Simulation summary

K2Ga2As3 (space group P2_1/c, No. 14), +0.75% uniaxial strain along [100] by HSE06 → electron band mass 0.18 m_e
KAsSn2O6 (space group Amm2, No. 38), at 6 GPa by r²SCAN → electron band mass 0.41 m_e
LiSc2BiO6 (space group R3, No. 146), -1.5% biaxial strain in the (0001) plane by HISS (remark: doubtful) → electron band mass 0.83 m_e
Sr2HfTiO6 (space group I4/m, No. 87), +1.5% shear strain between [001] and [110] by SG4 → electron band mass 0.73 m_e
3R-WS2 (space group R3m), +4.5% shear strain between [1-100] and [11-20] by r²SCAN (remark: doubtful) → electron band mass 0.58 m_e
3R-copper gallium oxide, +1.5% uniaxial strain along [11-20] by HSE06 → electron band mass 0.46 m_e
MgZnO2 (space group I-42d, No. 122), +1.5% biaxial strain in the (001) plane, other dimensions held by PBEsol → electron band mass 0.26 m_e
C10H5ClO3 (space group P-1, No. 2), at 6 GPa by r2SCAN+D3(BJ)-ATM → electron band mass 2.44 m_e
C30H18 (space group P2_1/c, No. 14), at 4 GPa by HSE06+D3 → electron band mass 1.45 m_e
CdMnSe2 (space group Cm) by mBJ → electron band mass 0.27 m_e
lithium arsenate (Li3AsO4) (space group P-43n, No. 218), -3% biaxial strain in the (001) plane by PBEsol → electron band mass 0.59 m_e
C8H9NOS (space group P-1, No. 2), at 4.5 GPa by rVV10 (remark: doubtful) → electron band mass 3.05 m_e